Calculated properties

Rb5SrK2Zn4Ge4 (space group Cm), far pair | rev-vdW-DF2 (remark: doubtful) | total magnetization of the cell: 0.258 Bohr magnetons | largest on-site spin moment: 0.007 Bohr magnetons
Sc<sub>3</sub>In<sub>2</sub>Ga<sub>2</sub>N<sub>7</sub> (space group R3m, No. 160), Si on the N site (site 3 of 7), 14.3% Si | r2SCAN (remark: doubtful) | total magnetization of the cell: 0.224 Bohr magnetons | largest on-site spin moment: 0.047 Bohr magnetons
ZnAl<sub>4</sub>GeN<sub>6</sub> (space group Cm, No. 8), neutral Zn on the Al site (site 2 of 2), 36-atom cell | PBEsol (remark: doubtful: the moment doesn't fit the electron count, so bands are partly filled on this k-mesh) | total magnetization of the cell: 0.778 Bohr magnetons | largest on-site spin moment: 0.131 Bohr magnetons
CaNi<sub>4</sub>O<sub>8</sub> (space group R-3m, No. 166), Cl on the O site (site 1 of 2), 1 in 16 | r2SCAN+rVV10 | total magnetization of the cell: 5 Bohr magnetons | largest on-site spin moment: 1.659 Bohr magnetons
YGaF6 (space group Fm-3m), neutral F vacancy, 32-atom cell | r2SCAN | total magnetization of the cell: 1 Bohr magnetons | largest on-site spin moment: 0.158 Bohr magnetons
Ga4Al2N5P (space group Cm), neutral N vacancy (site 3 of 5), 36-atom cell | r2SCAN+D4 | total magnetization of the cell: 1 Bohr magnetons | largest on-site spin moment: 0.053 Bohr magnetons
VSb<sub>2</sub>Se<sub>4</sub> (space group C2/m, No. 12), neutral vacant Sb site (site 1 of 2), 28-atom cell | LDA | total magnetization of the cell: 9 Bohr magnetons | largest on-site spin moment: 2.603 Bohr magnetons
Ba2Mn2As2O (space group C2/m), S substituting for O, 1 in 4 | r2SCAN | total magnetization of the cell: 0.000 Bohr magnetons | largest on-site spin moment: 3.970 Bohr magnetons
Cd<sub>2</sub>HgSTe<sub>2</sub> (space group I-4m2, No. 119), Sb on the S site, 1 in 5 | PBEsol+D3(BJ) | total magnetization of the cell: 0.903 Bohr magnetons | largest on-site spin moment: 0.162 Bohr magnetons
beta-InSe (space group P63/mmc), Be substituting for Se, 1 in 16 | rVV10 (remark: doubtful) | total magnetization of the cell: 0.218 Bohr magnetons | largest on-site spin moment: 0.052 Bohr magnetons
tetragonal WO<sub>3</sub> (space group P4/ncc, No. 130), Rh on the W site, 1 in 8 | AM05 (remark: doubtful: the moment doesn't fit the electron count, so bands are partly filled on this k-mesh) | total magnetization of the cell: 2.777 Bohr magnetons | largest on-site spin moment: 1.025 Bohr magnetons
SrCu<sub>2</sub>B<sub>2</sub>O<sub>6</sub> (space group I4/mcm, No. 140), Sb on the Cu site, 1 in 8 | PBEsol (remark: not the ground state; doubtful: two programs disagree under PBEsol) | total magnetization of the cell: 6 Bohr magnetons | largest on-site spin moment: 0.564 Bohr magnetons
Ga<sub>7</sub>Te<sub>10</sub> (space group R32, No. 155), Mo on the Te site (site 2 of 5), 1 in 20 | PBEsol | total magnetization of the cell: 4 Bohr magnetons | largest on-site spin moment: 2.742 Bohr magnetons
Mg<sub>3</sub>CdF<sub>8</sub> (space group Cmmm, No. 65), neutral vacant Mg site (site 2 of 2), 24-atom cell | r2SCAN | total magnetization of the cell: 2 Bohr magnetons | largest on-site spin moment: 0.376 Bohr magnetons
C15 NbCo<sub>2</sub>, Li on the Nb site, 1 in 8 | r2SCAN (remark: doubtful) | total magnetization of the cell: 26.4 Bohr magnetons | largest on-site spin moment: 1.835 Bohr magnetons
KTaN<sub>2</sub> (space group I-42d, No. 122), neutral vacant K site, 32-atom cell | r2SCAN (remark: doubtful: the moment doesn't fit the electron count, so bands are partly filled on this k-mesh) | total magnetization of the cell: 0.852 Bohr magnetons | largest on-site spin moment: 0.060 Bohr magnetons
rhombohedral LaGaO<sub>3</sub>, P on the O site, 16.7% P | DD-RSH-CAM | total magnetization of the cell: 1 Bohr magnetons | largest on-site spin moment: 0.345 Bohr magnetons
β-Y<sub>2</sub>Si<sub>2</sub>O<sub>7</sub> (space group C2/m, No. 12), Cu on the Si site, 1 in 6 | r2SCAN+D3(BJ) | total magnetization of the cell: 3 Bohr magnetons | largest on-site spin moment: 1.135 Bohr magnetons
LiMnSb (space group P4/nmm, No. 129), neutral Mn on the Sb site, 24-atom cell | r2SCAN (remark: doubtful: the moment doesn't fit the electron count, so bands are partly filled on this k-mesh) | total magnetization of the cell: 4.222 Bohr magnetons | largest on-site spin moment: 4.352 Bohr magnetons
galena (PbS) (space group Fm-3m), Ge substituting for S, 1 in 16 | r2SCAN+rVV10 (remark: doubtful: the moment doesn't fit the electron count, so bands are partly filled on this k-mesh) | total magnetization of the cell: 1.016 Bohr magnetons | largest on-site spin moment: 0.325 Bohr magnetons
CaCu<sub>2</sub>GeS<sub>4</sub> (space group I-42m, No. 121), Cl on the S site, 1 in 16 | PBEsol | total magnetization of the cell: 0.929 Bohr magnetons | largest on-site spin moment: 0.137 Bohr magnetons
MgCdIn4O8 (space group R3m), neutral In vacancy (4-fold site), 28-atom cell | vdW-DF2 | total magnetization of the cell: 3 Bohr magnetons | largest on-site spin moment: 0.571 Bohr magnetons
Li<sub>2</sub>InAlSe<sub>4</sub> (space group I-42m, No. 121), neutral vacant In site, 40-atom cell | PBEsol+D3 | total magnetization of the cell: 1 Bohr magnetons | largest on-site spin moment: 0.375 Bohr magnetons
Ca2PdH4 (space group I4/mmm), Rh substituting for Pd, 1 in 5 | LDA+SOC (remark: doubtful: the moment doesn't fit the electron count, so bands are partly filled on this k-mesh) | total magnetization of the cell: 0.613 Bohr magnetons | largest on-site spin moment: 0.259 Bohr magnetons | maximum on-site orbital magnetic moment (absolute value): 0.145 Bohr magnetons